DFT results

| Compound | Symmetry | Case | Theory | Remark | Surface energy γ [J m-2] |
|---|---|---|---|---|---|
| BiLa$_3$Se$_2$ | #164 | (10$\bar{1}$0) face, 7.6 Å film | SCAN+rVV10 | doubtful: it includes the strain energy of another functional's geometry | 1.10 |